Computed values

At the DFT-r2SCAN level, a Ga atom (bonded to 4 O; 2.99 Å from the defect) at an O vacancy holding two H (charge 0; as two H on metals; the missing O was bonded to 2 In and 1 Ga; nearest metals Ga at 1.9 Å, In at 2.0 Å, In at 2.5 Å, Zn at 3.1 Å and Ga at 3.4 Å) in a-InGaZnO4 (cooling rate 3 K/ps) (remark: such values missed their lab check; a learned potential made the glass) shows a ⁷¹Ga quadrupolar coupling constant C_Q of 12.6 MHz and a ηQ of 0.58.
At the LAK on r2SCAN geometries level, a Ga atom (bonded to 5 O at 1.83 to 2.28 Å) in Ga2O3 (amorphous) (pristine, quenched model 2) (remark: such values missed their lab check; a learned potential made the glass) shows a ⁷¹Ga quadrupolar coupling constant C_Q of -15.3 MHz.